According to HSE06, with r2SCAN's spin-orbit correction, half-Heusler ZrPtSn has a theoretical cell absorber E_g of 1.18 eV.

At the HSE06, with r2SCAN's spin-orbit correction level, monoclinic La5O2NS4 in C2/m shows a theoretical cell absorber E_g of 2.29 eV.

According to HSE06, with r2SCAN's spin-orbit correction, cubic Sb4SiS8 in F-43m has a theoretical cell absorber E_g of 1.53 eV.

At the HSE06, with r2SCAN's spin-orbit correction level, triclinic ThSe2Br2 in P-1 shows a theoretical cell absorber E_g of 2.78 eV.